{"formula": "Ga_Si near the Si₃N₄/GaN polar-face interfaces", "case": "2.8 Å into the amorphous Si3N4 from interface 2, the N face, (000-1), of GaN against Si3N4, at a site bonded to 4 N", "xc": "DFT-HSE06", "remark": "one site in one model", "net spin moment (charge state -1) [μB]": 0.00, "length of the Ga atom's shortest bond, to N (charge state -1) [Å]": 1.875, "intrinsic atomic orbital (IAO) charge of the Ga atom (charge state -1) [e]": 0.85}
{"formula": "one F atom on free-standing monolayer h-BN with a 21.8° tilt grain boundary of pentagons and heptagons containing N–N bonds", "case": "upper-side approach, landing configuration, relaxed defect asymmetric between its two faces", "xc": "rev-vdW-DF2 on r2SCAN+rVV10 geometries", "net spin moment [μB]": 1}
{"formula": "substitutional B at the C site near the interface between SiO₂ and the polar faces of 4H-SiC", "case": "site bound to 4 Si in 4H-SiC, 1.3 Å from interface 1, where its (0001) silicon face meets SiO₂", "xc": "DFT-HSE06", "remark": "one site in one model", "net spin moment (charge state +1) [μB]": 0.00, "length of the B atom's shortest bond, to O (charge state +1) [Å]": 1.503, "intrinsic atomic orbital (IAO) charge of the B atom (charge state +1) [e]": 0.27}
{"formula": "an O dangling bond (backed by two Hf) with Cl in place of the O near the interface of amorphous HfO2 on monolayer MoS2", "case": "1.2 Å into the amorphous HfO2 from interface 1", "xc": "HSE06+D3(BJ)", "remark": "one site in one model", "net spin moment (charge state 0) [μB]": 0.00, "length of the Cl atom's shortest bond, to Hf (charge state 0) [Å]": 2.504, "intrinsic atomic orbital (IAO) charge of the Cl atom (charge state 0) [e]": -0.35}
{"formula": "V_O–F pair near the Al₂O₃/GaN(0001) heterointerface", "case": "GaN(0001)/a-Al₂O₃, Ga face, interface 1, distance 1.1 Å into a-Al₂O₃", "xc": "DFT-HSE06", "remark": "one site in one model", "net spin moment (charge state +1) [μB]": 0.00, "length of the F atom's shortest bond, to Al (charge state +1) [Å]": 1.899, "intrinsic atomic orbital (IAO) charge of the F atom (charge state +1) [e]": -0.48}
{"formula": "O_i near the a-HfO₂/a-InGaZnO₄ interface", "case": "site 1.1 Å deep on the a-InGaZnO₄ side of interface 1, coordination 1 Hf + 1 O + 1 Zn for q = +2, 2 In + 1 Zn for q = -2", "xc": "DFT-HSE06", "remark": "one site in one model; the defect moves or rebonds away from this site", "net spin moment (charge state -1) [μB]": 1, "length of the O atom's shortest bond, to Zn (charge state -1) [Å]": 1.990, "intrinsic atomic orbital (IAO) charge of the O atom (charge state -1) [e]": -0.63, "largest Hirshfeld spin of one atom, on O (charge state -1) [μB]": 0.75}
{"formula": "O_i near the a-HfO₂/a-In₃GaZn₂O₈ interface", "case": "interface 2, 1.4 Å into a-HfO₂, bonds to 2 Hf + 1 O (q = 0) and to 2 Hf + 1 Zn (q = -2)", "xc": "DFT-HSE06", "remark": "one site in one model; the defect moves or rebonds away from this site", "net spin moment (charge state -2) [μB]": 0.00, "length of the O atom's shortest bond, to Zn (charge state -2) [Å]": 2.043, "intrinsic atomic orbital (IAO) charge of the O atom (charge state -2) [e]": -0.90}
{"formula": "W_Zn + H near the interface of amorphous Al₂O₃ on amorphous InGaZn₄O₇", "case": "2.7 Å into the a-InGaZn₄O₇ from interface 1", "xc": "DFT-HSE06", "remark": "one site in one model", "net spin moment (charge state +4) [μB]": 1, "largest Hirshfeld spin of one atom, on W (charge state +4) [μB]": 0.77}
{"formula": "Zr_Al near the a-ZrO₂/a-Al₂O₃ interface", "case": "within a-Al₂O₃, 0.8 Å beyond interface 1, first shell of 5 O", "xc": "DFT-HSE06", "remark": "one site in one model", "net spin moment (charge state +1) [μB]": 0.00, "length of the Zr atom's shortest bond, to O (charge state +1) [Å]": 1.966, "intrinsic atomic orbital (IAO) charge of the Zr atom (charge state +1) [e]": 1.64}
{"formula": "interstitial H atom close to the interface of amorphous Al₂O₃ with single-layer MoS₂", "case": "at a depth of 0.4 Å inside the single-layer MoS₂ measured from interface 2, with 1 O bond(s) in the +1 charge state and 1 Al bond(s) in the -1 charge state", "xc": "HSE06+D3(BJ)", "remark": "one site in one model", "net spin moment (charge state 0) [μB]": 1, "length of the H atom's shortest bond, to S (charge state 0) [Å]": 1.374, "intrinsic atomic orbital (IAO) charge of the H atom (charge state 0) [e]": 0.10, "largest Hirshfeld spin of one atom, on Mo (charge state 0) [μB]": 0.68}
{"formula": "interstitial hydrogen close to the interface between Al₂SiO₅ and GaN(0001)", "case": "2.3 Å inside the amorphous Al₂SiO₅ from interface 2, where it meets the N face (0001̄) of GaN, charge +1 geometry bonded to 2 O, charge -1 geometry bonded to 1 Al", "xc": "DFT-HSE06", "remark": "one site in one model; the H stays a proton, with its electrons on the stack's own atoms", "net spin moment (charge state 0) [μB]": 1, "length of the H atom's shortest bond, to O (charge state 0) [Å]": 0.957, "intrinsic atomic orbital (IAO) charge of the H atom (charge state 0) [e]": 0.40, "largest Hirshfeld spin of one atom, on Si (charge state 0) [μB]": 0.33}
{"formula": "Ga-site vacancy close to the HfO₂/GaN(0001) interface", "case": "6.1 Å inside GaN from its Ga-polar (0001) interface with HfO₂ (interface 1), bonded to 4 N", "xc": "DFT-HSE06", "remark": "one site in one model; the defect moves or rebonds away from this site", "net spin moment (charge state +3) [μB]": 0.00, "shortest distance across the vacancy, N-N (charge state +3) [Å]": 1.26}